{"compound": "IrYH6", "space_group": "R-3m, rhombohedral", "method": "DFT-r2SCAN", "mean Bader effective charge Q_B of Y [e]": 2.13, "mean Bader effective charge Q_B of Ir [e]": -0.07, "mean Bader effective charge Q_B of H [e]": -0.34}
{"compound": "elemental silicon clathrate IV", "method": "DFT-r2SCAN", "mean Bader effective charge Q_B of Si [e]": 0.00}
{"compound": "PtNaCsP2", "space_group": "Cmcm, orthorhombic", "method": "r2SCAN+rVV10", "mean Bader effective charge Q_B of Cs [e]": 0.72, "mean Bader effective charge Q_B of Na [e]": 0.84, "mean Bader effective charge Q_B of Pt [e]": -0.47, "mean Bader effective charge Q_B of P [e]": -0.54}
{"compound": "Ni12NbTi3", "space_group": "P4/mmm, tetragonal", "method": "DFT-r2SCAN", "mean Bader effective charge Q_B of Ti [e]": 1.47, "mean Bader effective charge Q_B of Nb [e]": 1.24, "mean Bader effective charge Q_B of Ni [e]": -0.47}